Calculated properties

1. NbMo4SSe9 (space group Cm): HSE12s DOS near E_F (about ±0.4 eV) 0.285 states/eV per atom
2. EuMg2Sb2 (space group P-3m1), neutral Kr interstitial, 30-atom cell: DFT-PBEsol DOS near E_F (about ±0.4 eV) 1.380 states/eV per atom, spin polarisation near the Fermi level 96.90 %, total spin magnetic moment of the cell 41.99 μB, maximum local spin moment 6.885 μB
3. BaPt4In6 (space group P-6m2), aluminum atom occupying an indium lattice site (Al_{In}) (12-fold site), 1 in every 18 substituted: HISS DOS near E_F (about ±0.4 eV) 0.264 states/eV per atom
4. Hf2TaS4Se2 (space group P3m1): r2SCAN+rVV10 DOS near E_F (about ±0.4 eV) 0.258 states/eV per atom